At the HSEsol level, gallium incorporated on the silicon sublattice (Ga(Si)) (site 4 of 4) in monoclinic HfSi2N4 (#6) (25% Ga doping) (remark: doubtful: the moment doesn't fit the electron count, so bands are partly filled on this k-mesh) shows a calculated maximum bandgap in the neighbourhood of the Fermi energy of 1.930 eV, a calculated gap between the highest occupied and lowest unoccupied levels of 0.000 eV, a total spin magnetic moment of the cell of 0.601 μB and a largest local spin magnetic moment μ_spin of 0.423 μB. According to PBE0, carbon incorporated on the nitrogen sublattice (C(N)) in rhombohedral LiCa3MgB3N6 (#166) (site fraction 1/12) (remark: doubtful) has a calculated maximum bandgap in the neighbourhood of the Fermi energy of 1.999 eV.